| formula | system | method | remark | result |
|---|---|---|---|---|
| clean RuAl(110) surface | surface Ru atom (bonded to H, 6 Al and 4 Ru, and to Si of the adsorbate; 0.1 Å above the adsorbate-free surface's top heavy atom; one of 2 alike) beside reacted SiH3Cl (split into SiH (on Ru), 2 × H (on Ru) and Cl (on Al and Ru)), surface concentration Γ = 1.00 nm⁻² | r2SCAN+rVV10 | other products may be lower | r(Ru-H) 1.76 Å; min. Ru-Al bond distance 2.57 Å; largest bond length d(Ru–Al) 2.67 Å; shortest Ru–Ru bond length 2.94 Å; Ru-Ru bond length (max) 3.06 Å; substrate–adsorbate bond distance d(Ru–Si) 2.27 Å |
| Ru(0001), with a quarter layer of O in hcp hollows (2×2) | surface Ru atom (bonded to H and 9 Ru, and to C of the adsorbate; 1.2 Å below the adsorbate-free surface's top heavy atom) beside intact adsorbed CH2, coverage 0.99 per nm² | r2SCAN+rVV10 | - | r(Ru-H) 1.83 Å; shortest Ru–Ru bond length 2.58 Å; Ru-Ru bond length (max) 2.72 Å; substrate–adsorbate bond distance d(Ru–C) 2.19 Å |